Si dangling bond (backed by three O) with Sb in place of the Si near the interface of SiO2 on Si0.75Ge0.25(001) strained to Si, d<sub>int</sub> = 3.6 Å (in a-SiO<sub>2</sub>, from interface #2) | HISS (remark: one site in one model; not checked against measurements) | passivation reaction energy (negative if exothermic) exchanging atoms with rhombohedral Sb and Si (Fermi level at mid-gap of Si0.75Ge0.25) 1.64 eV